Computed values

compound & symmetry & system & functional & remark & result \\
\hline
Zr4NbC4 & I4/m & Ti substituting for Zr, 1 in 16 & DFT-PBEsol & - & electronic density of states near the Fermi level (within about 0.4 eV) 0.411 states/eV per atom \\
orthorhombic Na2KP & Pmmn & (100) slab, 19.6 Å thick film & HSE12 & - & calculated minimum direct band gap 0.986 eV \\
monoclinic BeMnTe2 & Cm & - & DFT (LDA) & not the ground state; doubtful: it includes the strain energy of another functional's geometry & E_f 0.1 eV/atom \\
coesite (SiO2) & - & Yb at the Si position (site 1 of 2), 1 of 8 replaced & DFT-r2SCAN & - & unit cell dimension a 7.706 angstrom; lattice constant b 12.71 angstrom; unit cell dimension c 7.674 angstrom; ⟨d_NN⟩ (dopant site, 4-fold coordination) 2.065 angstrom; volumetric strain based on volume per atom 12.32 % \\
GdPdSb2 & P4/nmm & (101) surface, 8.0 Å film & DFT-PBEsol & - & WF 4.4 eV \\
trigonal ordered Al0.5In0.5SiS3 & P312 & - & DFT (LDA) & - & volume per atom 20 Å3/atom \\
rhombohedral Sc2SbSe & R-3m & - & DFT-PBEsol & - & E_f -1.3 eV/atom \\
LaNi9In2 & P4/mbm & (100) surface, 12.3 Å film & DFT-HSE06 & doubtful & WF 4.0 eV \\
tetragonal ScLa2Te2S2 & I4/mmm & - & r2SCAN+D3(BJ)-ATM & - & volume per atom 27 Å3/atom \\
SnHgS2 & P-3m1 & (11-20) surface, 9.1 Å film & DFT-r2SCAN & - & specific surface energy 0.4 J m-2 \\
monoclinic Al3In4P5Sb2 & Cm & - & r2SCAN+D4 & - & calculated maximum bandgap in the neighbourhood of the Fermi energy 0.926 eV; calculated highest occupied to lowest unoccupied eigenvalue gap 0.926 eV \\
rhombohedral Sn2Pb2MgS5 & R3m & (11-20) slab, 8.0 Å thick film & mBEEF & - & calculated minimum direct band gap 1.899 eV \\
trigonal Al2WTi3C2 & P3m1 & Zr at the Ti position (site 2 of 3), 1 of 12 replaced & DFT-PBEsol & - & substitution energy E_sub 0.4 eV \\
rhombohedral AgScTe2 & R3m & (11-20) slab, 4.2 Å thick film & DFT-PBEsol & - & valence band maximum below the vacuum level 5.5 eV \\
orthorhombic Zn2PdCaGe & Imm2 & (100) slab, 8.3 Å thick film & DFT-PBEsol & - & WF 3.5 eV \\
zircon-type CrYO4 & - & (110) slab, 10.0 Å thick film & DFT-r2SCAN & - & specific surface energy 0.8 J m-2 \\
Ca4InSnGe4 & P4/m & - & DFT-HSE06 & doubtful: it includes the strain energy of another functional's geometry & E_f -0.5 eV/atom \\
triclinic MnRbO2 & P-1 & neutral Rb monovacancy (7-fold site), supercell of 24 atoms & PBEsol+SOC & not the ground state & total spin magnetic moment of the cell 23 Bohr magnetons; maximum local spin moment 3.541 Bohr magnetons; maximum absolute m_orb over all atomic sites 0.021 Bohr magnetons \\
orthorhombic Ga2InAsSb2 & Imm2 & (100) slab, 8.6 Å thick film & DFT-HSE06 & - & electron affinity (EA) 3.7 eV \\
monoclinic ZnPb2O2Cl2 & C2/m & sheet, 2-layer slab & r2SCAN+rVV10 & - & calculated electronic band gap 3.2 eV \\
Hf5Pd3 & P4/mmm & Au substituting for Pd (site 1 of 2), 1 in 12 & DFT-r2SCAN & - & unit cell dimension a 3.258 angstrom; unit cell dimension c 14.47 angstrom; ⟨d_NN⟩ (dopant site, 8-fold coordination) 2.916 angstrom; volumetric strain based on volume per atom 0.596 % \\
T′-phase CuLa2O4 & - & K at the La position, 1 of 10 replaced & DFT-HSE06 & - & electronic density of states near the Fermi level (within about 0.4 eV) 0.440 states/eV per atom \\
MoWRu4Ni4 & Amm2 & - & SOGGA11 & - & volume per atom 13 Å3/atom \\
orthorhombic ZnAu5Pd2 & Pbam & neutral Zn monovacancy, 32-atom supercell, elemental reference states & DFT-PBEsol & - & E_f 1.9 eV \\